Calculated properties

Ca3Ni7B2 (R-3m), geometry optimized at the r²SCAN level by GGA-PBEsol → G/A (ballistic) across (0001) 0.280 ×10¹⁵ S/m², G/A (ballistic) across (10-10) 0.172 ×10¹⁵ S/m², G/A (ballistic) across (11-20) 0.172 ×10¹⁵ S/m², G/A (ballistic) across (10-11) 0.179 ×10¹⁵ S/m²